Computed values

| Crystal | Space group | Case | Theory | Remark | Result |
|---|---|---|---|---|---|
| GaP | F-43m | recoiling P atom, bonded to 4 Ga, 144-atom cell at 0 K, kicked along [-0.2 -1 -0.57], 29° from pointing at a bonded neighbour, on a line that passes 1.1 Å from the Ga atom 2.1 Å ahead, one trajectory after a recoil of 20.6 eV | r²SCAN molecular dynamics | may be off, as a trajectory didn't conserve energy well | elapsed time t at peak PE 145.9 fs; displacement of the primary knock-on atom from its lattice site at maximum potential energy 3.48 Å; closest approach between any two gallium atoms in the cell 2.24 Å; shortest Ga-P interatomic distance in the supercell during the trajectory 1.63 Å; closest approach between any two phosphorus atoms in the cell 1.79 Å |
| Sb₂Te₃ | - | recoil event initiated on the antimony sublattice, tetradymite structure, PKA bonded to 6 Te, 140-atom supercell at 0 K, r2SCAN+rVV10 lattice, recoil about 3° off a bond axis, pointing away from that neighbour, 3° from the nearest bond direction, 127° from the c axis, impact parameter 0.2 Å with the Te atom 3.2 Å ahead, single trajectory at 22.6 eV recoil energy | r²SCAN molecular dynamics | - | elapsed time t at peak PE 302.4 fs; displacement of the primary knock-on atom from its lattice site at maximum potential energy 0.07 Å; closest approach between any two antimony atoms in the cell 2.62 Å; shortest Sb-Te interatomic distance in the supercell during the trajectory 1.89 Å; closest approach between any two tellurium atoms in the cell 2.05 Å |
| InGaZnO₄ | - | recoil event initiated on the oxygen sublattice, layered, Ga/Zn-ordered structure, axes b < a < c, bonded to 1 Ga and 3 In, 182-atom cell at 0 K, kicked along [-1 0.76 0.51], 20° from pointing at a bonded neighbour, on a line that passes 0.8 Å from the In atom 2.1 Å ahead, one trajectory after a recoil of 29.7 eV | r²SCAN molecular dynamics | may be off, as a trajectory didn't conserve energy well | elapsed time t at peak PE 90.0 fs; displacement of the primary knock-on atom from its lattice site at maximum potential energy 4.29 Å; closest approach between any two gallium atoms in the cell 2.82 Å; shortest Ga-In interatomic distance in the supercell during the trajectory 2.79 Å; shortest Ga-O interatomic distance in the supercell during the trajectory 1.68 Å; shortest Ga-Zn interatomic distance in the supercell during the trajectory 2.79 Å |
| MgO | Fm-3m | recoiling Mg atom, bonded to 6 O, 184-atom cell at 0 K, kicked along [-1 -0.88 -0.23], 42° from pointing at a bonded neighbour, on a line that passes 0.6 Å from the Mg atom 2.9 Å ahead, one trajectory after a recoil of 74 eV | r²SCAN molecular dynamics | - | elapsed time t at peak PE 45.8 fs; displacement of the primary knock-on atom from its lattice site at maximum potential energy 3.38 Å; closest approach between any two magnesium atoms in the cell 1.12 Å; shortest Mg-O interatomic distance in the supercell during the trajectory 1.21 Å; closest approach between any two oxygen atoms in the cell 1.71 Å |